indium gallium zinc oxide (R3m), gadolinium-for-zinc substitution (Gd_Zn), orientationally averaged, ordered configuration, 1×10²⁰ cm⁻³ defects in the +1 charge state, without scattering by free carriers | PBEsol (partly with r²SCAN force constants) + T-matrix and Boltzmann transport (remark: the same calculation in r2SCAN missed its lab check on dopants that give free carriers; the defect's scattering is probably a little low; the real, disordered material conducts heat much less well) | lattice thermal conductivity at 300 K (free paths limited by boundaries to 20 nm) 4.63 W/(m K) | lattice thermal conductivity at 300 K (free paths limited by boundaries to 100 nm) 7.17 W/(m K) | lattice thermal conductivity at 300 K (free paths limited by boundaries to 1000 nm) 10.8 W/(m K)
3C-silicon carbide (F-43m), lithium-for-silicon substitution (Li_Si), defect charge -1, spin moment 2 μ_B, concentration 1·10²⁰ cm⁻³, neglecting scattering by free electrons and holes | r²SCAN + T-matrix and Boltzmann transport (remark: this method missed its lab check on dopants that give free carriers; the defect's scattering is probably a little low; leaves out scattering by the defect's spin or reorientation; may not be converged in the phonon mesh; rough, as its electronic state depends on the k-points) | lattice thermal conductivity at 300 K (with only the defect's force-constant change) 222 W/(m K)
zinc telluride (F-43m), phosphorus-for-zinc substitution (P_Zn), charge state +1, free-carrier scattering neglected, defect concentration 1 × 10²⁰ cm⁻³ | r²SCAN + T-matrix and Boltzmann transport (remark: this method missed its lab check on dopants that give free carriers; the defect's scattering is probably a little low) | lattice thermal conductivity at 300 K (with only the defect's force-constant change) 7.47 W/(m K)
monoclinic gallium oxide, cerium-for-gallium substitution (Ce_Ga), octahedrally coordinated Ga site, charge state +1, 1×10²⁰ defects per cm³, excluding scattering by free carriers, lattice constants a > c > b | HSE06 (partly with r²SCAN force constants) + T-matrix and Boltzmann transport (remark: the same calculation in r2SCAN missed its lab check on dopants that give free carriers; the defect's scattering is probably a little low) | lattice thermal conductivity at 300 K (along a) 9.08 W/(m K) | lattice thermal conductivity at 300 K (along b) 14.8 W/(m K) | lattice thermal conductivity at 300 K (perpendicular to a and b) 11.9 W/(m K)
bixbyite indium oxide, interstitial nickel (Ni_i), defect charge +2, spin moment 2 μ_B, concentration 1·10²⁰ cm⁻³, neglecting scattering by free electrons and holes | PBEsol (partly with r²SCAN force constants) + T-matrix and Boltzmann transport (remark: the same calculation in r2SCAN missed its lab check on dopants that give free carriers; the defect's scattering is probably a little low; leaves out scattering by the defect's spin or reorientation) | lattice thermal conductivity at 300 K (free paths limited by boundaries to 20 nm) 3.10 W/(m K) | lattice thermal conductivity at 300 K (free paths limited by boundaries to 100 nm) 4.94 W/(m K) | lattice thermal conductivity at 300 K (free paths limited by boundaries to 1000 nm) 8.24 W/(m K)
monoclinic hafnium oxide (P21/c), copper-for-hafnium substitution (Cu_Hf), q = -2, 1 unpaired electron, Cu displaced off-site, phonon–carrier scattering neglected, averaged over directions | PBEsol (partly with r²SCAN force constants) + T-matrix and Boltzmann transport (remark: the same calculation in r2SCAN missed its lab check on dopants that give free carriers; the defect's scattering is probably a little low; leaves out scattering by the defect's spin or reorientation; the host's anharmonic force constants fit less well than usual) | lattice thermal conductivity at 300 K (1e17 defects/cm³) 13.1 W/(m K) | lattice thermal conductivity at 300 K (1e18 defects/cm³) 13.1 W/(m K) | lattice thermal conductivity at 300 K (1e19 defects/cm³) 12.7 W/(m K) | lattice thermal conductivity at 300 K (1e20 defects/cm³) 10.1 W/(m K) | lattice thermal conductivity at 300 K (1e21 defects/cm³) 5.06 W/(m K)
beta-silicon nitride, vanadium-for-silicon substitution, +1 charge state, 1 × 10²⁰ defects per cm³, excluding scattering by free carriers, isotropic average | PBEsol (partly with r²SCAN force constants) + T-matrix and Boltzmann transport (remark: the same calculation in r2SCAN missed its lab check on dopants that give free carriers; the defect's scattering is probably a little low; this method makes the pure crystal's conductivity far too high) | lattice thermal conductivity at 300 K (free paths limited by boundaries to 20 nm) 18.4 W/(m K) | lattice thermal conductivity at 300 K (free paths limited by boundaries to 100 nm) 37.8 W/(m K) | lattice thermal conductivity at 300 K (free paths limited by boundaries to 1000 nm) 68.7 W/(m K)
diamond cubic Si (Fd-3m), S on Si's site, neutral, 1e20 defects/cm³ | r²SCAN + T-matrix and Boltzmann transport (remark: this method missed its lab check; rough, as its electronic state depends on the k-points; sensitive to a small gap between the defect's levels) | lattice thermal conductivity at 300 K (free paths limited by boundaries to 20 nm) 12.8 W/(m K) | lattice thermal conductivity at 300 K (free paths limited by boundaries to 100 nm) 22.2 W/(m K) | lattice thermal conductivity at 300 K (free paths limited by boundaries to 1000 nm) 30.7 W/(m K)